PET-OMAD-S (machine-learned potential) gives CuAu-ordered InGaSb2 a shear modulus (Hill average) of 22.72 GPa, a Young's modulus (Hill average) of 57.87 GPa, an elastic constant C11 of 78.02 GPa, an elastic constant C12 of 15.54 GPa, an elastic constant C13 of 33.04 GPa and an elastic constant C33 of 64.51 GPa.